cleavage of hydrogen from surface-bound CH2C(CH2)NH, with CH2C(CH2)N and H both staying adsorbed, on θ-CuAl2(001) terminated by aluminum by optB88-vdW//rev-vdW-DF2 (remark: not checked against measurements; the surface itself rearranges) → reaction energy (each species adsorbed separately) -0.17 eV
reaction chain-C6* → CCCC* + C2* on Si-terminated PtSi(011) (axes b < a < c), chain-C6: a chain of bare carbon atoms by rev-vdW-DF2 (remark: not checked against measurements) → reaction energy (each species adsorbed separately) 0.92 eV
amorphous SiO2 with 4.1 OH/nm², reaction O-H* + O-SiH2(NHtBu)* → (O)2SiH2* + tBuNH2 (later ligand exchange; following O-H* + SiH2(NHtBu)2 → O-SiH2(NHtBu)* + tBuNH2; the grafted Si is bonded to one O of the surface), 1.45 nm² surface cell by ωB97M-V//r²SCAN+rVV10 with a CCSD(T) cluster correction (remark: not checked against measurements; may be largely strain; one patch of a glass that a learned potential made) → reaction energy (to the separated products) 0.78 eV, reaction energy (to the adsorbed products, before desorption) 0.10 eV, desorption energy of the gaseous product 0.68 eV
W(110) clean surface, reaction Cl* + H* → HCl (ligand's removal by adsorbed hydrogen; following HCl → Cl* + H*), 1.13 nm² surface cell by RPBE//r²SCAN+rVV10 (remark: not checked against measurements) → reaction energy (to the separated products) 2.05 eV, reaction energy (to the adsorbed products, before desorption) 2.14 eV, desorption energy of the gaseous product -0.09 eV
AlN(0001) with a mixed 3:1 NH2:NH3 termination, one group on every top Al atom, reaction N-H* + Ru(tmm)(CO)3 → N-Ru(CO)3(tmm·H)* (with one of the surface's NH2 pulled off it and onto the Ru in the product's settled form, so that the unit has no bond to the surface; Ru(tmm)(CO)3 = tricarbonyl(trimethylenemethane)ruthenium), 1.00 nm² supercell by rev-vdW-DF2//r²SCAN+rVV10 (remark: not checked against measurements; a product has no bond to the surface, and might desorb; other bonds change too; the polar slab has an unscreened field) → reaction energy (from the separated reactants to the adsorbed products, with the surface annealed) 1.43 eV
H-transfer step from adsorbed SiHCl2 to the Cu(111) surface, SiHCl2* → SiCl2* + H* by r²SCAN+rVV10//rev-vdW-DF2 (remark: not checked against measurements) → reaction energy (each species adsorbed separately) -0.06 eV
Cu native-oxide surrogate, Cu2O(100) with 5.6 bridging OH per square nanometer, reaction O-H* + Ru(tmm)(CO)3 → O-Ru(CO)3(tmm·H)* (Ru(tmm)(CO)3 = tricarbonyl(trimethylenemethane)ruthenium) at a full inhibitor layer of aniline (bound by aniline + OH* → C6H6N* + H2O; 4.2 per nm²), less one molecule per cell,, 1.43 nm² supercell by rev-vdW-DF2//r²SCAN+rVV10 (remark: not checked against measurements) → reaction energy (from the separated reactants to the adsorbed products) 0.80 eV
amorphous SiCN:H with a hydrogen content of 39 at.% (simulation cell Si36N22C28H54), reaction Si-N + HF → Si-F + H-N of one molecule with one Si-N bond, one bond selected for low product energy, r = 1.79 Å, CN(attacked Si) = 4 N, CN(leaving N) = 3 Si, angles to the bond at the leaving atom 112° and 127° by rev-vdW-DF2 on r²SCAN+rVV10 geometries (remark: the same calculation in r2SCAN+rVV10 missed its lab check on reaction energies; the glass is a bond-switching model; the molecule splits at another bond first) → reaction energy (from the free gas and the empty glass, negative if favourable) -1.91 eV